First-principles data

## Al<sub>5</sub>As<sub>2</sub>Sb<sub>3</sub> in I-4m2, tetragonal, -2% biaxial strain parallel to (001)
r²SCAN results
cell parameter a: 4.147 Å
lattice constant c: 30.44 Å
mass per unit volume: 4.124 g cm⁻³
nearest-neighbor distance averaged over all atoms: 2.546 Å
smallest first-neighbour distance of arsenic: 2.492 Å
longest As–neighbour distance in the first coordination sphere: 2.492 Å